Simulation summary

## dissociation of gaseous Ga(SH) into Ga and SH
PBE0-D3(BJ)//ωB97X-D3(BJ) results
remark: not checked against measurements
bond dissociation energy at 0 K: 3.54 eV